the product complex of the gas-phase ligand exchange Ni(Me-amd)2 + SiH2Cl2 → Ni(Me-amd)Cl + SiH2ClN(C(CH3)(NCH3))(CH3) (singlet; Me-amd: N,N'-dimethylacetamidinate) was studied in ωB97X-D3(BJ) (remark: spin-contaminated), where its interatomic distance R(Ni-N) for the bond cleaved during the reaction equals 1.91 Å, its MBO of the Ni–N bond that breaks in the reaction equals 0.61, its interatomic distance R(Si-Cl) for the bond cleaved during the reaction equals 4.70 Å, its MBO of the Si–Cl bond that breaks in the reaction equals 0.00, its Ni–Cl distance (bond formed in the reaction) equals 2.17 Å and its MBO of the Ni–Cl bond that forms in the reaction equals 0.89.